LaYO3 in P3m1, neutral Y-on-La antisite, 30-atom cell
functional: PBE
average outward breathing displacement of the defect's nearest neighbours: -0.119 Å
max. displacement of host atoms: 0.218 Å

Ga$_{4}$P$_{2}$AsSb in R3m, no. 160
functional: r2SCAN
lattice parameter a: 4.012 Å
lattice parameter c: 39.41 Å
D$_{calc}$: 4.872 g cm⁻³
average nearest-neighbor distance: 2.411 Å
minimum atomic pair distance r$_{min}$: 2.350 Å

indium aluminum oxide (InAlO$_{3}$) in R3c, no. 161, (11$\bar{2}$0) face, film thickness 7.7 Å
functional: vdW-DF
EA: 4.79 eV

aluminum antimonide (AlSb) in F$\bar{4}$3m, no. 216
functional: PBEsol
computed direct gap E$_{g}$,dir: 1.471 eV
expt.: smallest direct gap = 2.22 eV (300 K, optical)

SnPt$_{2}$S$_{2}$Se$_{4}$ in C2, no. 5, two-dimensional (2D) nanosheet, 2-layer
functional: PBEsol
computed electronic band gap: 1.26 eV

intermetallic Fe$_{3}$Co$_{2}$(010) slab in Fmmm, no. 69, film thickness 4.0 Å
functional: PBEsol
remark: doubtful
DOS within ~0.2 eV of E$_{F}$: 0.849 states/eV per atom
spin polarisation of the electronic states near the Fermi level: -60.86 %

intermetallic AgCu(001) slab in P4/nmm, no. 129, film thickness 7.2 Å
functional: r2SCAN
DOS within ~0.2 eV of E$_{F}$: 0.281 states/eV per atom

NaPd3O4 in Pm-3n, neutral Pd vacancy, 32-atom cell
functional: PBE
remark: doubtful
DOS within ~0.4 eV of E$_{F}$: 0.658 states/eV per atom

SnSi$_{5}$C$_{6}$ in Cm, no. 8, Sb at the Sn position, 1/4 substitution
functional: r2SCAN
remark: doubtful: it includes the strain energy of another functional's geometry
energy of substitution: 1.31 eV

cubic GaN(110) slab, film thickness 8.0 Å
functional: PBEsol
ionization energy: 5.81 eV
expt.: GaN (P63mc): ionisation energy = 7.5 eV (p-type; sum of electron affinity and band gap)

Sn$_{3}$Ge$_{3}$Si$_{4}$ in Cm, no. 8
functional: PBE
lattice parameter a: 7.238 Å
lattice parameter b: 4.206 Å
lattice parameter c: 17.21 Å
D$_{calc}$: 4.393 g cm⁻³
average nearest-neighbor distance: 2.509 Å
avg. distance from Sn to its 4 NNs: 2.613 Å

intermetallic CoNi$_{2}$Cu(110) slab in Pmm2, no. 25, film thickness 8.0 Å
functional: PBEsol
computed electronic band gap: 0.00 eV

CdZn$_{4}$SSe$_{4}$ in Cm, no. 8, neutral Se self-interstitial, 30-atom supercell, referenced to the pure elements
functional: r2SCAN
remark: doubtful: it includes the strain energy of another functional's geometry
formation energy: 1.85 eV

iridium platinum oxide (IrPtO$_{4}$) in Cmmm, no. 65, (010) face, film thickness 12.9 Å
functional: PBE+rVV10L
remark: doubtful: it includes the strain energy of another functional's geometry
surface formation energy: 1.43 J/m²

MnNiCl$_{2}$I$_{2}$ in Cm, no. 8
functional: rev-vdW-DF2
mean interlayer d-spacing: 6.192 Å

CuPt-ordered In$_{2}$PAs(11$\bar{2}$0) slab in R3m, no. 160, film thickness 8.5 Å
functional: LDA
remark: doubtful: it includes the strain energy of another functional's geometry
surface formation energy: 0.69 J/m²